First-principles data

Formula & Space group & System & Functional & Remark & Result \\
\hline
orthorhombic CaTiO3 & Pnma & interstitial Cu & r2SCAN, against HSE06's band edges & - & energy separation between the deepest defect level and the nearest band edge 1.66 eV \\
Cd2SnSiP4 & I-4 & Na on Cd's site & r2SCAN, against HSE06's band edges & - & energy separation between the deepest defect level and the nearest band edge 0.20 eV; acceptor ionisation energy (E_A − E_V) 0.20 eV \\
PdP4F12 & I-43m & hydrogen in an interstitial position & r2SCAN+rVV10, against HSE06's band edges & - & energy separation between the deepest defect level and the nearest band edge 2.57 eV; E_C − E_D 3.42 eV; acceptor ionisation energy (E_A − E_V) 2.57 eV; H⁺ interstitial formation energy at the valence band edge 0.00 eV \\
calcium yttrium oxide (CaY2O4) & Fd-3m & sodium on the yttrium site & r2SCAN, against HSE06's band edges & - & energy separation between the deepest defect level and the nearest band edge 1.72 eV \\
PrOBr & P4/nmm & hydrogen in an interstitial position & r2SCAN+rVV10, against HSE06's band edges & 4f levels left out & energy separation between the deepest defect level and the nearest band edge 1.86 eV; E_C − E_D 1.86 eV; acceptor ionisation energy (E_A − E_V) 3.67 eV; H⁺ interstitial formation energy at the valence band edge -1.19 eV \\
lanthanum gallium oxide (La3Ga5O12) & Ia-3d & zinc in an interstitial position & r2SCAN, against HSE06's band edges & - & energy separation between the deepest defect level and the nearest band edge 0.91 eV \\
In5SnSb3Te & P1 & Zn on In's site & a hydrogen-like model (on r2SCAN's band mass) & a hydrogen-like estimate & energy separation between the deepest defect level and the nearest band edge 0.01 eV; dopant acceptor level above the VBM 0.01 eV \\
rubidium scandium selenide (RbScSe2) & R-3m & arsenic on the selenium site & r2SCAN+rVV10, against HSE06's band edges & - & energy separation between the deepest defect level and the nearest band edge 0.75 eV; dopant acceptor level above the VBM 0.75 eV \\
γ-TeO2 & - & scandium in an interstitial position & r2SCAN, against HSE06's band edges & - & energy separation between the deepest defect level and the nearest band edge 1.91 eV \\
Ba3Al2P4 & C2/c & interstitial H & r2SCAN+rVV10, against HSE06's band edges & - & energy separation between the deepest defect level and the nearest band edge 0.80 eV; E_C − E_D 0.96 eV; acceptor ionisation energy (E_A − E_V) 0.80 eV; H⁺ interstitial formation energy at the valence band edge 0.21 eV \\
Hg2CuBSe4 & I-4 & cobalt in an interstitial position & r2SCAN, against HSE06's band edges & - & energy separation between the deepest defect level and the nearest band edge 0.32 eV \\
yttrium molybdenum oxide (Y2MoO6) & C2/c & magnesium in an interstitial position & r2SCAN, against HSE06's band edges & - & energy separation between the deepest defect level and the nearest band edge 1.15 eV \\
Cd4Se3S & Pmn21 & Na on Cd's site & r2SCAN+rVV10, against HSE06's band edges & - & energy separation between the deepest defect level and the nearest band edge 0.35 eV; acceptor ionisation energy (E_A − E_V) 0.35 eV; acceptor-related photoluminescence band maximum ħω_max 1.07 eV \\
monoclinic Ga2O3 & - & zinc on the gallium site & r2SCAN, against HSE06's band edges & - & energy separation between the deepest defect level and the nearest band edge 1.48 eV; dopant acceptor level above the VBM 1.48 eV \\